Simulation summary

formula & symmetry & case & functional & remark & result \\
\hline
Zn$_2$SiO$_4$ & No. 122 & Mo dopant on a Si site, 1 of 6 replaced & SCAN+rVV10 & doubtful: it includes the strain energy of another functional's geometry & substitution energy 5.07 eV \\
Mn$_2$ZnC & No. 194 & neutral Mn on the Zn site, 32-atom supercell, elemental reference states & rMS-RPBEl & doubtful: it includes the strain energy of another functional's geometry & defect formation enthalpy ΔH$_f$ 0.46 eV \\
zircon ScVO$_4$ & - & Y dopant on a vanadium site, 1 of 6 replaced & PET-OMAD-S (machine-learned potential) & - & substitution energy 2.94 eV \\
Sr$_2$Cu & No. 12 & - & r2SCAN meta-GGA & - & DOS within ~0.2 eV of E$_F$ 0.749 states/eV per atom \\
(101) FeCu$_2$Al$_4$ surface & No. 139 & 7.6-Å-thick slab & WC & - & calculated band gap 0.00 eV \\
Ti$_8$In$_2$C$_3$N$_3$ & No. 164 & - & PET-OMAD-S (machine-learned potential) & - & bulk modulus B$_0$ 172 GPa \\
Sr$_2$In & No. 157 & Mg dopant on an In site (6-fold site), 1 of 9 replaced & OFR2 & - & DOS within ~0.4 eV of E$_F$ 0.955 states/eV per atom \\
(11-20) Zr$_2$TiVC$_4$ surface & No. 160 & 4.7-Å-thick slab & HSE06 hybrid DFT & - & DOS within ~0.2 eV of E$_F$ 0.250 states/eV per atom \\
Ag$_5$Au$_3$Al$_6$ & No. 38 & - & SevenNet-0 (machine-learned potential) & doubtful: the cell and its end members may not have kept one structure & mixing enthalpy with respect to I4/mmm Au$_4$Al$_3$ and I4/mmm Ag$_4$Al$_3$ -14.68 meV atom⁻¹ \\
CuSO$_4$ & No. 11 & two-dimensional (2D) nanosheet, 3-layer stack & r²SCAN+D3(BJ) & not the ground state & cleaving energy 0.29 J/m² \\
SrCaPtAu & F-43m & (110) surface, 7.6 Å film & PET-OMAD-S (machine-learned potential) & - & surface energy per unit area 0.61 J/m² \\
HfAgZn & P4/nmm & - & DFT-LDA & doubtful: it includes the strain energy of another functional's geometry & formation enthalpy -0.10 eV atom⁻¹ \\
(100) ZrCoSi$_3$ surface & No. 65 & 7.6-Å-thick slab & r2SCAN meta-GGA & - & WF 4.56 eV \\
Ge$_{10}$SiC & No. 8 & - & r2SCAN meta-GGA & - & DOS within ~0.4 eV of E$_F$ 0.078 states/eV per atom \\
ordered Mg$_{0.2}$Cd$_{0.4}$Zn$_{0.4}$Se & No. 160 & - & BLYP & - & calculated min. direct gap 0.969 eV \\
Ta2S3 & P21/m & (110) surface, 11.4 Å film & r2SCAN meta-GGA & - & surface energy per unit area 1.50 J/m² \\
(10-10) ThNiAl surface & No. 189 & 18.0-Å-thick slab & HSE06 hybrid DFT & - & WF 2.97 eV \\
(010) Ca$_3$YHf$_2$As$_6$ surface & No. 12 & 17.8-Å-thick slab & HSE06 hybrid DFT & - & calculated band gap 0.00 eV \\
NiCuAl$_3$ & - & (11-20) thin film, thickness ≈ 8 Å, In substituted for the outermost Al & HSE06 hybrid DFT & - & WF 4.15 eV \\
Ti3IrCo2 & P4/mmm & - & r2SCAN meta-GGA & - & DOS within ~0.4 eV of E$_F$ 0.704 states/eV per atom; spin polarisation near the Fermi level 52.42 %; largest atomic spin magnetic moment 1.513 μB \\
ScIn$_2$Ga$_3$N$_6$ & No. 156 & - & MACE-MPA-0 (machine-learned potential) & - & formation enthalpy -0.47 eV atom⁻¹ \\
LiTaCoAl & No. 216 & - & PET-OMat-S (machine-learned potential) & - & bulk modulus B$_0$ 151 GPa \\
Ce$_3$AlN & No. 221 & - & r2SCAN meta-GGA & - & DOS within ~0.4 eV of E$_F$ 1.476 states/eV per atom; spin polarisation near the Fermi level 55.65 %; largest atomic spin magnetic moment 0.780 μB \\
Cu$_2$Fe$_3$Al$_3$ & No. 71 & - & DFT (PBEsol) & - & cell length a 2.788 Å; cell parameter along the b axis 4.064 Å; c-axis length 16.48 Å; ρ 6.679 g/cm^3; average distance from each atom to its closest neighbor 2.454 Å; average distance between Cu and its 14 nearest neighbours 2.654 Å \\